At the harmonic transition-state theory on rev-vdW-DF2 level, the reaction H2* → 2 H* on Rh(211) precovered with 2.8 CH2CHCH2 per nm² (1.07 nm² cell) (remark: this method missed its lab check on clean surfaces' barriers; an adsorbed state may be short-lived; it may split as it lands; the barrier may be too high, as the path starts above the reactants' lowest state) shows a lg(k_fwd/s⁻¹) at 200 °C of 10.8, a lg(k_fwd/s⁻¹) at 300 °C of 11.3 and a lg(k_fwd/s⁻¹) at 400 °C of 11.6.
At the harmonic transition-state theory on optB88-vdW//rev-vdW-DF2 level, the elementary step CH3CH(CH3)OH* → CH3CH(CH2)OH* + H* on PF3-covered Ru(0001) with 2.9 preadsorbed PF3 per nm² (simulation cell of 1.02 nm² in the surface plane) (remark: the same calculation in rev-vdW-DF2 missed its lab check on clean surfaces' barriers; may be too fast, as any rise to the separated fragments isn't counted) shows a lg(k_fwd/s⁻¹) at 200 °C of 5.8, a lg(k_fwd/s⁻¹) at 300 °C of 6.9 and a lg(k_fwd/s⁻¹) at 400 °C of 7.6.
At the harmonic transition-state theory on rev-vdW-DF2 level, the reaction IrCl(CO)3* → IrCl(CO)2* + CO* on Ir(111) precovered with 5.8 CO per nm² (1.03 nm² cell) (remark: this method missed its lab check on clean surfaces' barriers; the layer rearranges into a higher form than its reference, and a lower one may exist; may be too fast, as any rise to the separated fragments isn't counted) shows a lg(k_fwd/s⁻¹) at 200 °C of 9.6, a lg(k_fwd/s⁻¹) at 300 °C of 10.1, a lg(k_fwd/s⁻¹) at 400 °C of 10.5 and a common logarithm of the reaction probability per surface collision from the gas phase at 300 °C, layer blocking not included of 0.0.
According to harmonic transition-state theory on rev-vdW-DF2, the reaction MoH(Cp)* → MoH* + (Cp)* on Mo(110) (remark: this method missed its lab check on barriers; an adsorbate's ring lies on the surface, and has nearly left its metal) has a lg(k_fwd/s⁻¹) at 200 °C of 8.4, a lg(k_fwd/s⁻¹) at 300 °C of 9.2 and a lg(k_fwd/s⁻¹) at 400 °C of 9.8.
According to harmonic transition-state theory on rev-vdW-DF2, the reaction HfH(NH2)(Cp)* → Hf(NH2)(Cp)* + H* on Hf/N-terminated HfN(100) (remark: this method missed its lab check on barriers) has a lg(k_fwd/s⁻¹) at 200 °C of 2.7, a lg(k_fwd/s⁻¹) at 300 °C of 4.5, a lg(k_fwd/s⁻¹) at 400 °C of 5.8 and a log10 of the reverse reaction rate per site in s⁻¹ at unit coverages and 300 °C of 9.3.
According to harmonic transition-state theory on r²SCAN+rVV10//rev-vdW-DF2, surface Ni(PF3)4 splitting into Ni(PF3)3 and PF3, all adsorbed, on Ni/Si-terminated NiSi(111) precovered with 1.9 PF3 per nm² (simulation cell of 1.54 nm² in the surface plane) (remark: the same calculation in rev-vdW-DF2 missed its lab check on clean surfaces' barriers; may be too fast, as any rise to the separated fragments isn't counted) has a lg(k_fwd/s⁻¹) at 200 °C of 1.0, a lg(k_fwd/s⁻¹) at 300 °C of 2.8, a lg(k_fwd/s⁻¹) at 400 °C of 4.1 and a common logarithm of the reaction probability per surface collision from the gas phase at 300 °C, layer blocking not included of -7.5.
At the harmonic transition-state theory on optB88-vdW//rev-vdW-DF2 level, the reaction Al(N(CH3)2)3* + RuCl4* → Al(N(CH3)2)3Cl* + RuCl3* on Al/Ru-terminated RuAl(110) (remark: the same calculation in rev-vdW-DF2 missed its lab check on barriers; further bonds break past the saddle) shows a base-10 logarithm of the per-site forward rate constant in s⁻¹ at 200 °C and unit coverages of 3.0, a base-10 logarithm of the per-site forward rate constant in s⁻¹ at 300 °C and unit coverages of 5.0, a base-10 logarithm of the per-site forward rate constant in s⁻¹ at 400 °C and unit coverages of 6.3 and a log10 of the reverse reaction rate per site in s⁻¹ at unit coverages and 300 °C of 10.2.
At the harmonic transition-state theory on RPBE//rev-vdW-DF2 level, the reaction ZrF4* + AlCl3* → AlCl3F* + ZrF3* on Al-terminated D023-ZrAl3(110) shows a base-10 logarithm of the per-site forward rate constant in s⁻¹ at 200 °C and unit coverages of 0.4, a base-10 logarithm of the per-site forward rate constant in s⁻¹ at 300 °C and unit coverages of 2.6, a base-10 logarithm of the per-site forward rate constant in s⁻¹ at 400 °C and unit coverages of 4.2 and a log10 of the reverse reaction rate per site in s⁻¹ at unit coverages and 300 °C of 9.6.
At the harmonic transition-state theory on r²SCAN+rVV10//rev-vdW-DF2 level, the reaction AlH(CH3)2* → AlH(CH3)* + CH3* on Al/Ni-terminated NiAl(110) precovered with 3.0 (EtCp) per nm² (1.64 nm² cell) (remark: the same calculation in rev-vdW-DF2 missed its lab check on clean surfaces' barriers; the saddle has no imaginary mode on a rigid slab) shows a lg(k_fwd/s⁻¹) at 200 °C of 7.7, a lg(k_fwd/s⁻¹) at 300 °C of 8.6 and a lg(k_fwd/s⁻¹) at 400 °C of 9.2.
At the harmonic transition-state theory on rev-vdW-DF2 level, the reaction Ta(CH3)NCl2* → Ta(CH3)Cl2* + N* on N-terminated ε-TaN(10-11) (remark: this method missed its lab check on barriers; the saddle has no imaginary mode on a rigid slab) shows a lg(k_fwd/s⁻¹) at 200 °C of -0.4, a lg(k_fwd/s⁻¹) at 300 °C of 1.7, a lg(k_fwd/s⁻¹) at 400 °C of 3.2 and a log10 of the reverse reaction rate per site in s⁻¹ at unit coverages and 300 °C of 8.4.